Computed values

| compound | symmetry | theory | result |
|---|---|---|---|
| Hg3AsS4Cl | P6_3mc | r2SCAN | stiffness coefficient c11 75.8 GPa; stiffness coefficient c12 32.0 GPa; stiffness coefficient c13 16.6 GPa; stiffness coefficient c33 22.9 GPa; stiffness coefficient c44 10.2 GPa |
| BeAl2B28 | P1 | r2SCAN shifted to the HSE06 gap | calculated absorption edge offset above E_g 0.70 eV; energy at which direct absorption first reaches 10 per micrometre 3.24 eV; direct absorption coefficient at 589 nm 1.7 per μm; ideal PCE at 0.5 μm absorber thickness (direct transitions only) 14.8 % |
| TlAgZrF6 | P312 | r2SCAN | number of 6s electrons per thallium atom in filled states 1.9; occupied Tl 6s band centre relative to the VBM -2.23 eV; number of 6p electrons per thallium atom in filled states 0.3; occupied Tl 6p band centre relative to the VBM -3.99 eV; number of 4d electrons per silver atom in filled states 10; occupied Ag 4d band centre relative to the VBM -0.49 eV |
| beta-Cd2(OH)3Cl | - | r2SCAN | band gap pressure coefficient 7.3 meV/GPa; calculated band gap volume deformation potential -0.26 eV; calculated logarithmic volume derivative of the minimum direct bandgap -0.26 eV; hydrostatic bulk modulus 36.2 GPa |